Calculated properties

r2SCAN meta-GGA gives an O atom (neighbours Ga at 1.82 Å (which has 4 O), Zn at 1.95 Å (4 O), In at 2.09 Å (3 O); 2.6 Å from the defect) at an O vacancy (charge 0; the missing O was bonded to 1 In and 3 Zn; nearest metals In at 1.4 Å, Zn at 1.7 Å, Zn at 2.1 Å, Zn at 2.4 Å and Ga at 3.7 Å) in melt-quenched amorphous InGaZnO₄ (quench rate 270 K/ps) (remark: such values missed their lab check; a learned potential made the glass; the sign means little, as η is near 1) a ¹⁷O quadrupolar coupling constant C_Q of -5.44 MHz and a η (EFG) of 0.92.